calcium magnesium oxide (Ca2MgO3) (#164); DFT (PBEsol); Debye characteristic temperature from elastic data: 691.9 K
intermetallic WRu2In (#123); HSE06 hybrid DFT; Debye characteristic temperature from elastic data: 328.1 K
In2AlGaSbAs3 (#8); DFT-LDA; Debye characteristic temperature from elastic data: 274.8 K
intermetallic Ta2Co3Ni (#166); SevenNet-l3i5 (machine-learned potential); Debye characteristic temperature from elastic data: 355.4 K